According to r2SCAN with spin–orbit coupling, free carriers (electrons) in Ag(C₄H₄N₂)(NO₂) in C2/c, no. 15 has an absolute Seebeck coefficient S(T = 600 K) at doping level N = 1e+18 cm⁻³ of -659 μV K⁻¹, an absolute Seebeck coefficient S(T = 600 K) at doping level N = 1e+19 cm⁻³ of -462 μV K⁻¹, an absolute Seebeck coefficient S(T = 600 K) at doping level N = 1e+20 cm⁻³ of -271 μV K⁻¹ and an absolute Seebeck coefficient S(T = 600 K) at doping level N = 1e+21 cm⁻³ of -120 μV K⁻¹. At the r²SCAN level, ordered BeSe₀.₅S₀.₅ in I4̄2d, no. 122 (calculated at 300 K) shows a lattice thermal conductivity of 55 W m-1 K-1, a monoisotopic lattice thermal conductivity of 67 W m-1 K-1, a κL at 100 nm grain size of 17 W m-1 K-1, a phonon thermal diffusivity of 28 mm²/s, a volumetric heat capacity at constant volume of 2.00 MJ/(m³ K) and a mode-heat-capacity-weighted average anharmonic linewidth as a percentage of frequency of 0.30. At the r2SCAN+rVV10 and HSE06 level, NaMn(SCN)₃·3H₂O in P3̄, no. 147 shows a static dielectric constant of 6.3. At the r²SCAN level, ordered MgTe₀.₅S₀.₅ in I4̄2d, no. 122 shows a valence band edge slope dE_v/dT at 300 K with fixed lattice parameters of 0.70 meV/K, a zero-point renormalization of the valence band maximum at fixed lattice parameters of 140 meV and an electron–phonon renormalisation of the valence band maximum at 300 K with fixed lattice parameters of 285 meV.